First-principles data

1. CoAgAl (space group P3m1), (11-20)-oriented surface, film thickness 4.2 Å: MACE-MPA-0 (machine-learned potential) surface energy 1.23 J/m²
2. CoPd (space group R-3m), (11-20)-oriented surface, film thickness 4.0 Å: DFT (LDA) (remark: doubtful: it includes the strain energy of another functional's geometry) surface energy 2.51 J/m²